DFT results

HSE predicts that Na2LiAl2(PO4)3 in I4_1/acd has a theoretical smallest valence-to-conduction band separation at the same k-point of 7.75 eV.
HSE predicts that CaMgPCl in P-3m1 has a theoretical smallest valence-to-conduction band separation at the same k-point of 3.54 eV, a density of 2.10 g/cm3 and an E_compound − E_competing phases of 10 meV atom⁻¹.
HSE gives PtMo2O8 in C2/c a theoretical smallest valence-to-conduction band separation at the same k-point of 2.54 eV, a density of 6.45 g/cm3 and an E_compound − E_competing phases of 78 meV atom⁻¹.
HSE gives Na2CdTiSe4 in Pc a theoretical smallest valence-to-conduction band separation at the same k-point of 2.61 eV and a theoretical Eg (with SOC) of 2.46 eV.
r²SCAN predicts that Ca6Sb(BO3)2As in P-3m1 has a theoretical smallest valence-to-conduction band separation at the same k-point of 2.69 eV.
HSE gives CdIn2Zr2S8 in Imm2 a theoretical smallest valence-to-conduction band separation at the same k-point of 2.11 eV.
r²SCAN gives Ca3SbN in P6_3/mmc a theoretical smallest valence-to-conduction band separation at the same k-point of 1.30 eV.
HSE gives aluminum orthoborate in Pnma a theoretical smallest valence-to-conduction band separation at the same k-point of 7.69 eV.